{"formula": "Ag2HfCl6", "sg": "P-31m", "case": "sheet, 1 layer", "xc": "mTASK", "electron affinity [eV]": 3.2}
{"formula": "tetragonal double perovskite strontium zinc tungstate", "case": "(100) face, film thickness 5.5 Å", "xc": "HSE06", "electron affinity [eV]": 1.4}
{"formula": "ZnSrAsF", "sg": "P4/nmm", "case": "(100) face, film thickness 6.1 Å", "xc": "HSE06", "electron affinity [eV]": 2.6}
{"formula": "GaP (gallium phosphide)", "sg": "P42/mnm", "case": "(001) face, film thickness 7.7 Å", "xc": "HSE06", "electron affinity [eV]": 3.8, "experimental value": "GaP (zincblende, F-43m): electron affinity = 3.8 eV (298 K)"}
{"formula": "Sn2BaTe3", "sg": "Pmc21", "case": "(110) face, film thickness 8.2 Å", "xc": "PBEsol", "electron affinity [eV]": 3.4}
{"formula": "InAgMgSe3", "sg": "Cm", "case": "(010) face, film thickness 8.5 Å", "xc": "PBEsol", "electron affinity [eV]": 4.3}
{"formula": "MgNaRbO2", "case": "(001)-oriented film, ca. 9 Å thick, in the ordered crystal's own setting, outermost Rb sites occupied by Cs", "xc": "rVV10", "electron affinity [eV]": 1.9}
{"formula": "TiGeO4", "case": "(100)-oriented film, roughly 9 angstroms thick, using the ordered phase's crystallographic axes", "xc": "r²SCAN", "electron affinity [eV]": 4.4}
{"formula": "CsHS", "sg": "I4/m", "case": "(101) surface, 6.0 Å film", "xc": "rMS-RPBEl", "electron affinity [eV]": 0.8}
{"formula": "K3Cl2I", "sg": "P-3m1", "case": "(11-20) face, film thickness 4.6 Å", "xc": "r2SCAN+D3(BJ)", "electron affinity [eV]": 1.1}
{"formula": "Ge2O3", "sg": "R-3", "case": "two-dimensional structure, 1L nanosheet", "xc": "HSE06", "electron affinity [eV]": 1.6}
{"formula": "ScBiSb2Se6", "case": "neutral Se vacancy (site 6 of 6) in a sheet, 20-atom cell", "xc": "PBEsol", "remark": "doubtful", "electron affinity [eV]": 4.4}
{"formula": "Ga3InN3As", "sg": "Cm", "case": "(010) face, film thickness 3.5 Å", "xc": "HSE06", "electron affinity [eV]": 3.0}
{"formula": "NiSbO2", "sg": "C2221", "case": "(001) face, film thickness 9.8 Å", "xc": "HSE06", "remark": "doubtful", "electron affinity [eV]": 4.9}
{"formula": "In3N2P", "sg": "Imm2", "case": "(100) face, film thickness 3.7 Å", "xc": "HISS", "electron affinity [eV]": 3.5}
{"formula": "In2Ga6Se7S", "case": "Te substituting for Se (site 1 of 7) in a sheet, 1 in 14", "xc": "HISS+SOC", "electron affinity [eV]": 3.6}
{"formula": "low-cristobalite beryllium fluoride", "case": "(001) face, film thickness 8.3 Å", "xc": "PBEsol", "electron affinity [eV]": 2.4}
{"formula": "Mg2SnSiAs4", "sg": "I-4", "case": "(100) surface, 6.0 Å film", "xc": "r²SCAN", "electron affinity [eV]": 3.9}
{"formula": "SnInSbTe4", "sg": "R3m", "case": "sheet, 2 layers", "xc": "rev-vdW-DF2", "remark": "doubtful", "electron affinity [eV]": 5.3}
{"formula": "ordered PbSe0.8Te0.2", "sg": "I4/mmm", "case": "(100) face, film thickness 8.7 Å", "xc": "HISS", "electron affinity [eV]": 3.6}
{"formula": "Sr2MgS3", "sg": "P-3m1", "case": "(10-10) surface, 3.5 Å film", "xc": "TASK", "electron affinity [eV]": 1.0}
{"formula": "TaYN2O", "sg": "Pmc21", "case": "(110) face, film thickness 6.3 Å", "xc": "optB86b-vdW", "electron affinity [eV]": 4.0}
{"formula": "ordered In0.5Ga0.5Se", "sg": "C2/m", "case": "two-dimensional structure, 2-layer stack", "xc": "SCAN+rVV10", "electron affinity [eV]": 4.2}
{"formula": "Hg2Cd3SeTe4", "sg": "R3m", "case": "(11-20) face, film thickness 6.8 Å", "xc": "PBEsol+D3(BJ)", "electron affinity [eV]": 3.9}
{"formula": "Al5P2As2Sb", "sg": "R3m", "case": "(11-20) face, film thickness 8.0 Å", "xc": "LDA", "electron affinity [eV]": 4.4}
{"formula": "VN (vanadium nitride)", "sg": "I41md", "case": "(110) face, film thickness 5.6 Å", "xc": "HSE06", "electron affinity [eV]": 2.6}
{"formula": "Zn2Cd2S3Se", "sg": "R3m", "case": "(11-20) face, film thickness 10.0 Å", "xc": "HSE06", "electron affinity [eV]": 3.8}
{"formula": "BaO6Cl2", "sg": "Fdd2", "case": "(010) face, film thickness 10.0 Å", "xc": "r²SCAN", "electron affinity [eV]": 1.7}
{"formula": "Al2Ga2InP5", "sg": "Cm", "case": "(010) face, film thickness 3.9 Å", "xc": "PBEsol", "electron affinity [eV]": 3.8}
{"formula": "Y2NiZnO6", "sg": "R-3", "case": "(11-20) surface, 8.1 Å film", "xc": "PBEsol", "electron affinity [eV]": 5.9}
{"formula": "KICl2", "sg": "P63/mmc", "case": "(11-20) surface, 5.0 Å film", "xc": "LDA", "electron affinity [eV]": 3.8}
{"formula": "Sc2PAs", "sg": "P63/mmc", "case": "(11-20) surface, 3.8 Å film", "xc": "r²SCAN", "electron affinity [eV]": 4.5}